Compound; System; Theory; Remark; d_min(O–La) [Å]; Longest O–La bond [Å]; O(surface)-Hf(adsorbate) bond distance [Å]
hydroxylated hexagonal La2O3(0001) surface at a coverage of 10.0 OH nm⁻²; "surface O atom (bonded to 2 La, and to Hf of the adsorbate; 0.2 Å below the adsorbate-free surface's top heavy atom) beside the adsorbed product of the step O-Hf(NMe2)3* + H2O → O-Hf(NMe2)2(OH)* + HNMe2 (earlier: Hf(NMe2)4 binds at O-H and loses NMe2 as HNMe2), coverage = 0.83/nm2"; r2SCAN+rVV10; "one of several forms of this termination; the surface is metastable, as it has a lower form; the product may have lower forms"; 2.39; 2.41; 1.99